DFT results

compound; symmetry; system; functional; remark; result
CaY2Se4; P2/m; neutral Se vacancy (5-fold site), 28-atom cell; DFT (PBEsol); -; "calculated maximum bandgap in the neighbourhood of the Fermi energy 0.992 eV; calculated HOMO-LUMO gap 0.000 eV"
AlB5P4As2; P3m1, #156; neutral arsenic-site vacancy (V_As) (3-fold site), 36-atom host supercell; TASK; -; calculated HOMO-LUMO gap 0.000 eV
D019 Ni3In; -; vanadium atom occupying a nickel lattice site, 1 of 18 replaced; hybrid DFT (HSE06); doubtful: the cell isn't fully relaxed; "DOS within ~0.4 eV of E_F 0.258 states/eV per atom; spin polarization ratio near the Fermi energy 8.53 %; net spin magnetization integrated over the cell 15.04 μ_B; largest on-site spin moment 2.011 μ_B"
SbSeCl; C2/m, #12; ultrathin sheet, 2-layer slab; HSE06+D3; -; CBM depth below vacuum 4.70 eV
PtPbBi6I12; R-3, #148; selenium atom occupying an iodine lattice site (Se_I) (2-fold site), 1 of 24 replaced; HSE06+D3(BJ); doubtful: it includes the strain energy of another functional's geometry; substitution energy 1.04 eV
LaRh2CoGa4(11-20) surface; R-3m, #166; slab thickness = 8.3 Å; hybrid DFT (HSE06); -; DOS within ~0.2 eV of E_F 0.383 states/eV per atom
AlInGaTe3; C2/m, #12; -; PET-OMat-S (machine-learned potential); -; E_form -0.26 eV/atom
Zr3N; R-3c; (11-20) surface, 14.0 Å film; DFT (PBEsol); -; surface formation energy 2.38 J/m^2
scheelite-type calcium molybdate; -; scandium atom occupying a calcium lattice site (Sc_Ca), 1 of 8 replaced; DFT (r2SCAN); -; substitution energy 0.58 eV
Mg2Sn2GeO8(100) surface; C2/m, #12; slab thickness = 15.0 Å; DFT (LDA); -; CBM depth below vacuum 3.89 eV
In3BAs2Sb2(010) surface; Cm, #8; slab thickness = 4.2 Å; DFT (PBEsol); -; CBM depth below vacuum 3.87 eV
CoCu2Al4(010) surface; Cm, #8; slab thickness = 5.5 Å; HISS; -; "DOS within ~0.2 eV of E_F 0.251 states/eV per atom; spin polarization ratio near the Fermi energy 10.84 %; largest on-site spin moment 1.764 μ_B"
L12 Fe3Ge; -; cadmium atom occupying a germanium lattice site (Cd_Ge), 1 of 8 replaced; DFT (LDA); -; "DOS within ~0.4 eV of E_F 0.986 states/eV per atom; spin polarization ratio near the Fermi energy -48.18 %; net spin magnetization integrated over the cell 51.01 μ_B; largest on-site spin moment 2.143 μ_B"
Si7C3; Cm, #8; bismuth atom occupying a silicon lattice site (Bi_Si) (site 4 of 7), 1 of 21 replaced; SG4; -; substitution energy 2.03 eV
MgRhNiIn; F-43m, #216; -; BLYP; -; "DOS within ~0.2 eV of E_F 0.560 states/eV per atom; average Fermi velocity 4.588 10⁵ m/s"
In2Ga5P3Sb4; R3m, #160; -; r2SCAN+SOC; -; E_form -0.28 eV/atom